W-substituted SnO2 (P42/mnm, Sn-site dopant fraction x = 6.25%, N_W = 1.7×10²¹ cm⁻³), neutral dopants arranged periodically, fixed undoped r2SCAN cell, without spin-orbit interaction by LAK on r²SCAN geometries (remark: not checked against measurements; dopant states pin the Fermi level, so the carrier count is an estimate) -> calculated mean energy of the majority-spin impurity band in the gap (above the valence band edge) 1.97 eV, calculated bottom of the majority-spin impurity band in the gap (above the valence band edge) 1.86 eV, calculated top of the majority-spin impurity band in the gap (above the valence band edge) 2.03 eV, filling of the majority-spin impurity band in the gap 100 %, share on W of the majority-spin impurity band in the gap 73 %, share on W's neighbors of the majority-spin impurity band in the gap 8 %